DFT results

When cubic Mo<sub>6</sub>RhPb [#200] is calculated with RPA@r2SCAN, the energy of mixing from Mo3Rh and Mo3Pb in the Pm-3n structure is 20.29 meV/atom.